GGA-PBE gives the (100) surface of TiSi (space group Cmmm) (7.3 Å film) an E_vac − EF of 3.88 eV.